- a-InGaO (In:Ga = 1:1), O atom (bonded to 2 In and 1 Ga; 2.99 Å from the defect) at interstitial H (charge +1; as a hydroxyl; nearest metals Ga at 2.5 Å, Ga at 2.6 Å, In at 2.7 Å, In at 3.0 Å and In at 3.0 Å): LAK on r2SCAN geometries (remark: such values missed their lab check; a learned potential made the glass) ¹⁷O quadrupole coupling constant (C_Q) 4.19 MHz